gas-phase reaction GaCl2(NHiPr) → GaHCl2 + HN=CMe2; transition-state theory on PBE0-D3(BJ) (remark: not checked against measurements); log10 of the high-pressure rate constant in s⁻¹ (200 °C): -3.0; log10 of the high-pressure rate constant in s⁻¹ (300 °C): -0.2; log10 of the high-pressure rate constant in s⁻¹ (400 °C): 1.8
the gas-phase reaction Mg(OtBu)2 → Mg(OH)(OtBu) + Me2C=CH2; transition-state theory on PBE0-D3(BJ) (remark: not checked against measurements); log10 of the high-pressure rate constant in s⁻¹ (200 °C): -14.0; log10 of the high-pressure rate constant in s⁻¹ (300 °C): -9.0; log10 of the high-pressure rate constant in s⁻¹ (400 °C): -5.5
gas-phase reaction TaCl4(OiPr) → TaCl4(OH) + propene; transition-state theory on r²SCAN-D4//PBE0-D3(BJ) (remark: not checked against measurements); log10 of the high-pressure rate constant in s⁻¹ (200 °C): -3.0; log10 of the high-pressure rate constant in s⁻¹ (300 °C): 0.0; log10 of the high-pressure rate constant in s⁻¹ (400 °C): 2.1
the gas-phase reaction TaF4(NMe2) → TaHF4 + MeN=CH2; transition-state theory on PBE0-D3(BJ) (remark: not checked against measurements; the saddle lies below the separated products); log10 of the high-pressure rate constant in s⁻¹ (200 °C): -8.4; log10 of the high-pressure rate constant in s⁻¹ (300 °C): -4.7; log10 of the high-pressure rate constant in s⁻¹ (400 °C): -2.0
the gas-phase reaction Al(iBu)3 → AlH(iBu)2 + Me2C=CH2; transition-state theory on PBE0-D3(BJ) (remark: not checked against measurements; the saddle lies below the separated products); log10 of the high-pressure rate constant in s⁻¹ (200 °C): 2.2; log10 of the high-pressure rate constant in s⁻¹ (300 °C): 4.2; log10 of the high-pressure rate constant in s⁻¹ (400 °C): 5.7
gas-phase reaction P(nPr)3 → PH(nPr)2 + propene; transition-state theory on ωB97M-V//PBE0-D3(BJ) (remark: not checked against measurements); log10 of the high-pressure rate constant in s⁻¹ (200 °C): -20.3; log10 of the high-pressure rate constant in s⁻¹ (300 °C): -14.3; log10 of the high-pressure rate constant in s⁻¹ (400 °C): -10.1
gas-phase reaction Ge(iBu)Cl3 → GeHCl3 + Me2C=CH2; transition-state theory on CCSD(T)//PBE0-D3(BJ) (remark: not checked against measurements); log10 of the high-pressure rate constant in s⁻¹ (200 °C): -22.0; log10 of the high-pressure rate constant in s⁻¹ (300 °C): -15.9; log10 of the high-pressure rate constant in s⁻¹ (400 °C): -11.5
gas-phase reaction SnCl3(NMe2) → SnHCl3 + MeN=CH2; transition-state theory on ωB97M(2)//PBE0-D3(BJ) (remark: not checked against measurements); log10 of the high-pressure rate constant in s⁻¹ (200 °C): -14.7; log10 of the high-pressure rate constant in s⁻¹ (300 °C): -9.8; log10 of the high-pressure rate constant in s⁻¹ (400 °C): -6.3
the gas-phase reaction Se(iBu)2 → SeH(iBu) + Me2C=CH2; transition-state theory on ωB97M(2)//PBE0-D3(BJ) (remark: not checked against measurements); log10 of the high-pressure rate constant in s⁻¹ (200 °C): -17.9; log10 of the high-pressure rate constant in s⁻¹ (300 °C): -12.2; log10 of the high-pressure rate constant in s⁻¹ (400 °C): -8.2
the gas-phase reaction GeH3(nPr) → GeH4 + propene; transition-state theory on PBE0-D3(BJ)//ωB97M-V (remark: not checked against measurements); log10 of the high-pressure rate constant in s⁻¹ (200 °C): -22.4; log10 of the high-pressure rate constant in s⁻¹ (300 °C): -16.2; log10 of the high-pressure rate constant in s⁻¹ (400 °C): -11.8
gas-phase reaction ZnCl(OEt) → ZnCl(OH) + C2H4; transition-state theory on r²SCAN-D4//PBE0-D3(BJ) (remark: not checked against measurements); log10 of the high-pressure rate constant in s⁻¹ (200 °C): -12.7; log10 of the high-pressure rate constant in s⁻¹ (300 °C): -8.1; log10 of the high-pressure rate constant in s⁻¹ (400 °C): -4.9
gas-phase reaction GaH2(CF3) → GaH + CHF3; transition-state theory on PBE0-D3(BJ) (remark: not checked against measurements); log10 of the high-pressure rate constant in s⁻¹ (200 °C): -12.8; log10 of the high-pressure rate constant in s⁻¹ (300 °C): -8.2; log10 of the high-pressure rate constant in s⁻¹ (400 °C): -4.9